Computed values

Sr3AsP (space group P2_1/c); r2SCAN+rVV10; per-axis rms displacement of Sr atoms from equilibrium at 0 K 0.046 angstrom; per-axis rms displacement of As atoms from equilibrium at 0 K 0.046 angstrom; per-axis rms displacement of P atoms from equilibrium at 0 K 0.055 angstrom